r2SCAN run on CuHf6N4 (Cmcm, #63) finished: calculated density = 13.36 g cm⁻³, E_compound − E_competing phases = 11 meV per atom, cohesive energy Ec = 7.10 eV per atom, DOS at the Fermi level = 0.25 per eV per atom
r2SCAN+rVV10 run on Ga4NiZn (I4/mcm, #140) finished: mean atomic volume = 15 Å³/atom